Crystal  Method  Valence offset (film less substrate) [eV]  Conduction offset (film less substrate) [eV]
I41/amd BaCu2O2(001) on P-4m2 InGaP2(001) [zincblende (100)]  r2SCAN+rVV10 with HSE06 band edges  -1.15  -0.351